Simulation summary

As2O3 in P21, sheet, 1 layer / r2SCAN+D3(BJ)-ATM / electron affinity (EA) 2.1 eV
TlCO2H(001) surface in Pnna, 8.7 Å film / DFT-PBEsol / electron affinity (EA) 3.3 eV